Q: What does GGA-PBEsol give for tetragonal VMg4O5 (I4/m) (remark: not the ground state; doubtful)?
A: The reciprocal of the direction-averaged inverse hole effective mass is 2.513 m_e.

Task: estimate the HSE result for the (100) face of tetragonal Rh3Ir (I4/mmm) (5.7 Å film).
Answer: average DOS within approximately ±0.2 eV of the Fermi level 1.022 states/eV per atom

Q: What does HSE give for tetragonal Sn2AuAgSb2 (P-4m2)?
A: The Debye temperature Θ_D from the average sound velocity is 75.27 K.

Q: What does GGA-PBEsol give for the (10-10) face of hexagonal Al3Pd2RhHf3 (P-62m) (18.6 Å film)?
A: The electron work function is 4.04 eV.

Q: What does r²SCAN give for the (110) face of cubic FeYF6 (Fm-3m) (8.7 Å film)?
A: The γ_surf is 1.21 J m-2.

Task: estimate the r²SCAN result for Ge substituting for Al (next to 8 Ir) in Ir4PtAl5 (P4/mmm) (1 in 20).
Answer: average DOS within approximately ±0.4 eV of the Fermi level 0.208 states/eV per atom

Q: What does GGA-PBEsol give for monoclinic HgTi2Br4 (C2/m)?
A: The a-axis lattice constant is 19.18 Å, the cell length b is 3.347 Å, the c-axis lattice parameter is 6.096 Å, the D_calc is 5.229 g/cc, the mean NN distance is 2.678 Å and the lattice parameter β (conventional cell) is 90.45 deg.

Q: What does r²SCAN give for a neutral Rb vacancy defect (VRb) in tetragonal CrRb2H5 (P4/mmm) (32-atom cell, from the pure elements) (remark: not the ground state)?
A: The ΔE_f is 3.76 eV.

Task: estimate the GGA-PBEsol result for monoclinic Pd5Te (C2/m).
Answer: lowest optical phonon frequency at Γ (imaginary shown as negative) 61.19 1/cm

Q: What does LDA (VWN) give for tetragonal InAlPd4La (I-4m2)?
A: The average DOS within approximately ±0.4 eV of the Fermi level is 0.438 states/eV per atom.

Q: What does PBEsol+D3 give for a two-dimensional structure of trigonal InSiTe3 (P-31m) (2 layers)?
A: The reciprocal of the direction-averaged inverse hole effective mass is 0.284 m_e.

Q: What does DFT-LDA give for the (010) surface of LiTlZnSe2 (C2/m) (6.2 Å film) (remark: doubtful: it includes the strain energy of another functional's geometry)?
A: The γ_surf is 0.50 J m-2.

Q: What does r2SCANh give for triclinic Ca4GeTe3S2 (P1)?
A: The calculated VBM–CBM gap is 2.56 eV.

Q: What does r²SCAN give for orthorhombic Hg5Se2Te3 (Imm2)?
A: The D_calc is 7.747 g/cc, the mean NN distance is 2.750 Å, the a-axis lattice constant is 4.548 Å, the cell length b is 22.70 Å, the c-axis lattice parameter is 6.409 Å and the Hg–neighbour distance averaged over the 4 closest atoms is 2.783 Å.

Task: estimate the PBEsol+D3(BJ) result for a neutral Ga vacancy (site 3 of 7) in Ga7NP2As4 (P1) (28-atom cell, from the pure elements) (remark: doubtful: it includes the strain energy of another functional's geometry).
Answer: ΔE_f 3.64 eV

Q: What does rev-vdW-DF2 give for Ge-site Ir (IrGe) (site 1 of 2) in trigonal Pt2Ge (P31m) (1 in 9)?
A: The average DOS within approximately ±0.4 eV of the Fermi level is 0.526 states/eV per atom.

Task: estimate the MACE-MPA-0 (machine-learned potential) result for La-site Ba (BaLa) (6-fold site) in trigonal Al4La3Si6 (P-3m1) (1 in 12).
Answer: substitution energy E_sub 1.07 eV

Task: estimate the GGA-PBEsol result for a neutral Sc-on-Au antisite (site 1 of 2) in ScAuO3 (Cmmm) (30-atom cell, from the pure elements).
Answer: ΔE_f -8.92 eV

Task: estimate the PBEsol+DMFT result for the (100) face of tetragonal Ga2Ti2Hf (P4/mbm) (3.6 Å film).
Answer: largest paramagnetic-state d-shell local moment at long times 0.381 Bohr magnetons, largest instantaneous d-shell magnetic moment 1.712 Bohr magnetons and quasiparticle mass enhancement 1.224

Task: estimate the GGA-PBEsol result for Al-site Ru (RuAl) (site 1 of 3) in hexagonal Al5W (P6_322) (1 in 40).
Answer: average DOS within approximately ±0.4 eV of the Fermi level 0.300 states/eV per atom

Task: estimate the vdW-DF3-opt1 result for the (10-10) surface of BaTiV2O8 (P-3m1) (14.3 Å film).
Answer: calculated VBM–CBM gap 2.37 eV

Q: What does HSE give for the (110) face of cubic MoW2Ta (Fm-3m) (6.7 Å film)?
A: The calculated VBM–CBM gap is 0.00 eV.

Q: What does HSE give for Se-site S (SSe) in rhombohedral Ga4HgAs4Se (R3m) (1 in 4) (remark: doubtful: it includes the strain energy of another functional's geometry)?
A: The substitution energy E_sub is -0.05 eV.

Task: estimate the MVS result for Hf2RuSi2 (P4/mbm).
Answer: average DOS within approximately ±0.4 eV of the Fermi level 0.362 states/eV per atom